Simulation summary

ScZnVO4 (Imma), neutral Sc vacancy, 28-atom cell; PBEsol (remark: doubtful: differences from other cells or methods may come from unequal k-meshes, smearings or other settings); maximum local spin moment: 0.945 μB